Calculated properties

crystal	system	theory	remark	result
bare α-quartz SiO2(0001) closed by siloxane bridges	etch step (*O)SiF3 + HCl(g) → *OH + SiClF3(g) (HCl breaking the last Si-O back bond; once the site has reacted with 3 HF), 1.44 nm² surface cell	HSE06-D3(BJ)//r²SCAN+rVV10	one edge is a state of the slab's back	calculated gap of the thin slab with its surface states (before the step) 7.43 eV; highest occupied level of the slab (before the step, relative to vacuum) -9.52 eV; lowest unoccupied level of the slab (before the step, relative to vacuum) -2.09 eV; calculated gap of the thin slab with its surface states (at the transition state) 6.57 eV; calculated gap of the thin slab with its surface states (after the step, with any gaseous product gone) 7.26 eV; highest occupied level of the slab (after the step, with any gaseous product gone, relative to vacuum) -9.16 eV
non-crystalline Si2N2O with functional groups at areal densities of 1.7 nm⁻² (NH2), 3.4 nm⁻² (OH) and 3.4 nm⁻² (NH)	etch step (*N)(*O)2SiF + HF(g) → (*N)(*O)SiF2 + *OH (HF breaking the Si-O back bond), reactive Si (initial bond lengths to F, O, O, N of 1.59, 1.62, 1.62, 1.70 Å), scission of the 1.62 Å bond, 1.18 nm² supercell	r²SCAN+rVV10	one patch of a glass that a learned potential made; one site of one small amorphous model; the surface is metastable, as it has a lower form	calculated gap of the thin slab with its surface states (before the step) 4.48 eV; calculated gap of the thin slab with its surface states (at the transition state) 4.54 eV
clean (111) face of Y2O3 in the bixbyite structure	etch step *OH + *OH → *O + H2O(g) (H2O forming from OH and a neighbouring OH; once the site has reacted with 2 HBr), 1.94 nm² surface cell	HSE06-D3(BJ)//r²SCAN+rVV10	-	calculated gap of the thin slab with its surface states (after the step, with any gaseous product gone) 4.29 eV; highest occupied level of the slab (after the step, with any gaseous product gone, relative to vacuum) -6.88 eV; lowest unoccupied level of the slab (after the step, with any gaseous product gone, relative to vacuum) -2.59 eV
amorphous InGaZnO4 with 6.9 OH per nm²	reaction O-H* + Zr(NMe2)4 → O-Zr(NMe2)3* + HNMe2 (first ligand exchange), 1.16 nm² cell	HSE06-D3(BJ)//r²SCAN+rVV10	one patch of a glass that a learned potential made	calculated gap of the thin slab with its surface states (before the step) 3.00 eV; highest occupied level of the slab (before the step, relative to vacuum) -6.68 eV; lowest unoccupied level of the slab (before the step, relative to vacuum) -3.68 eV; calculated gap of the thin slab with its surface states (after the step, with any gaseous product gone) 1.57 eV; highest occupied level of the slab (after the step, with any gaseous product gone, relative to vacuum) -5.38 eV; lowest unoccupied level of the slab (after the step, with any gaseous product gone, relative to vacuum) -3.81 eV
hydroxylated wurtzite ZnO(0001), with 5.6 bridging OH per nm²	etch step *Zn + *OH + HF(g) + H2O(g) → *Zn-F + H2O(g) + H2O(g) (HF turning OH into H2O, with H2O as the proton's relay), 1.08 nm² cell	HSE06-D3(BJ)//r²SCAN+rVV10	the polar slab has an unscreened field	calculated gap of the thin slab with its surface states (before the step) 2.83 eV; highest occupied level of the slab (before the step, relative to vacuum) -5.01 eV; lowest unoccupied level of the slab (before the step, relative to vacuum) -2.18 eV